cobalt disilicide (space group #225), isolated 3.01 nm thick (110) slab, 16 ML, T = 300 K, I ∥ [1-10], atomic-sphere projection by r2SCAN => share of the ballistic conductance carried by surface states (over 75% of their weight within 5 Å of the surface) 8 %
Ru(0001)-(1×1)-H with H in all fcc hollows, C atom (bonded to H and 2 N; C-N 1.33 to 1.35 Å) of intact adsorbed 1,2,4-triazole, at a coverage of 0.99/nm² by RPBE ΔSCF on r2SCAN+rVV10 geometries (remark: not checked against measurements) => core-level C 1s binding-energy shift (relative to C bonded to H and 2 N in gaseous triazole, 1.32 and 1.36 Å from its heavy neighbours, after adding the adsorbate-free surface's work function) -1.30 eV
aqueous-phase ligand exchange [Mn(H2O)6]²⁺ + SO4²⁻ → [Mn(SO4)(H2O)5] + H2O, ligand, in any protonation state: sulfate by ωB97M-V/C-PCM//B3LYP-D4 with no outer waters (remark: the same calculation in ωB97M-V/SMD missed its lab check) => log10 of the binding constant at 25 °C 16.2
Cl* on AlN(10-10) (1 OH per top-layer Al, 1 H per top-layer N), surface coverage 1.08 /nm² by r2SCAN+rVV10 (remark: the surface is metastable, as it has a lower form) => shortest bond from adsorbate Cl to surface O 2.38 Å, shortest hydrogen bond (O-H···Cl, from the surface's H to the acceptor) 2.37 Å
perovskite CaTiO3 with 2 La for Ca and 2 Ga for Ti in 8 formula units, one quasi-random cell, stress-free, space group Pm, pseudocubic axes a ≤ b ≤ c by LDA (remark: not checked against measurements; the perovskite cell's tilts and polarity may come from its cation order) => mean bond angle at the anions that join octahedra 154.6 degrees, largest deviation of a cell angle from 90° 0.6 degrees
SiCl2(NiPr2)⁻ formation by electron attachment to gas-phase SiCl3(NiPr2) with loss of a neutral chlorine atom by ωB97M-V//ωB97X-D3(BJ) (remark: not checked against measurements) => thermochemical threshold energy at 0 K 2.42 eV
SiH3(NiPr2) adsorbed on the amorphous SiO2 surface carrying 4.1 OH per square nanometre, coverage 0.69 × 10¹⁴ cm⁻², molecular state by r2SCAN+rVV10 (remark: one small patch, and a learned potential made the glass; the surface is metastable, as it has a lower form; at best metastable, as a reacted form is lower in r2SCAN+rVV10) => deformation energy of the surface 0.16 eV, deformation energy of the adsorbate 0.13 eV, interaction energy of the deformed adsorbate and surface -1.17 eV, nonlocal dispersion term of the adsorption energy -0.39 eV
tetragonal ZrO2:Si (P42/nmc, Si at 6.25% of cations), epitaxial constraint: polar phase (111), biaxial strain -1%, orientation of lowest energy for this phase, 1 SQS, Zr30Si2O64 by PBEsol (remark: the same calculation in r2SCAN+rVV10 missed its lab check; functionals disagree widely) => mean static permittivity (at fixed strain) 263.5, static permittivity normal to the film (at fixed strain, with its fourfold axis at about 55° to the film's normal) 381.3, lowest principal static permittivity (at fixed strain) 20.9, middle principal static permittivity (at fixed strain) 50.4, highest principal static permittivity (at fixed strain) 719.2